First-principles data

## SnSrTe2(101) [C2/m]
r2SCAN meta-GGA results
surface energy: 0.25 J/m²

## SiS2F12(120) [Pnnm]
r2SCAN+rVV10 results
surface energy: 0.21 J/m²

## NO2F(11-2) [Cc]
r2SCAN+rVV10 results
surface energy: 0.12 J/m²

## Sn9TiZr6Ca16N32(001) [C2/m]
r2SCAN meta-GGA results
surface energy: 0.95 J/m²

## L10 NiCu [P4/mmm], (100) surface
r2SCAN meta-GGA results
surface energy: 2.08 J/m²

## Ge2SiAs2 [C2/m], (101) surface
r2SCAN meta-GGA results
surface energy: 0.36 J/m²

## Heusler SnAg2Li(311)
r2SCAN meta-GGA results
remark: perhaps lowered by a distortion
surface energy: 0.79 J/m²

## TaBaO3(211) [Pm-3m]
r2SCAN+rVV10 results
surface energy: 1.57 J/m²

## Zn5Au5Ca2(001) [Pmmm]
r2SCAN meta-GGA results
surface energy: 0.92 J/m²

## BaSrY2Al2Ti2O12 [Cm], (011) surface
r2SCAN meta-GGA results
surface energy: 1.35 J/m²

## TiTaReOs [R-3m], (0001) surface
r2SCAN meta-GGA results
surface energy: 3.60 J/m²

## Y6SbS6(12-32) [R-3]
r2SCAN meta-GGA results
surface energy: 0.57 J/m²

## WTe5(011) [Cmcm]
r2SCAN+rVV10 results
surface energy: 0.12 J/m²

## Al6Ga3Co2Sr(21-31) [P6/mmm], no spin
r2SCAN meta-GGA results
surface energy: 1.34 J/m²

## CaLaAg2O4 [P4/mmm], (102) surface
DFT (PBEsol) results
remark: perhaps lowered by a distortion
surface energy: 0.42 J/m²

## MnTlCs6O6(011) [P2_1/m]
r2SCAN meta-GGA results
remark: perhaps lowered by a distortion
surface energy: 0.22 J/m²

## NbSc2B5(110) [Pmma]
r2SCAN meta-GGA results
surface energy: 2.79 J/m²

## spinel MgIn2O4 [Fd-3m], (310) surface
r2SCAN meta-GGA results
remark: may be polar
surface energy: 1.45 J/m²

## Ga2Ge2Se(110) [I4_1/amd]
r2SCAN meta-GGA results
surface energy: 0.77 J/m²

## K2Sn2Se3 [I213], (321) surface
r2SCAN meta-GGA results
remark: may be polar
surface energy: 0.27 J/m²

## TlSn2Br5 [I4/mcm], (301) surface
r2SCAN+rVV10 results
surface energy: 0.27 J/m²

## WSe2 [P-6m2], (0001) surface
r2SCAN+rVV10 results
surface energy: 0.12 J/m²

## Ag2Zr(11-22) [P6/mmm]
r2SCAN meta-GGA results
surface energy: 1.47 J/m²

## TiZr3Pb4O12(13-41) [R3m]
r2SCAN meta-GGA results
surface energy: 1.02 J/m²

## TiFeBiPbO6(01-15) [R3]
r2SCAN+U results
surface energy: 0.90 J/m²

## IrFe3LaSb12(02-21) [R-3], no spin
r2SCAN meta-GGA results
remark: may be polar
surface energy: 0.96 J/m²

## Ti2GeO6(100) [I4_1/amd]
r2SCAN+rVV10 results
surface energy: 1.05 J/m²

## SrBi2O6 [P-31m], (10-11) surface
r2SCAN meta-GGA results
surface energy: 0.78 J/m²

## Nb3SiO6F6(110) [Im-3m]
r2SCAN meta-GGA results
surface energy: 0.68 J/m²

## Ca2O2F2(20-1) [P2_1/m]
r2SCAN+rVV10 results
surface energy: 0.93 J/m²

## GaCsSBr2(1-10) [P-1]
r2SCAN meta-GGA results
surface energy: 0.07 J/m²

## WAlO4(100) [C2/m]
r2SCAN meta-GGA results
surface energy: 1.72 J/m²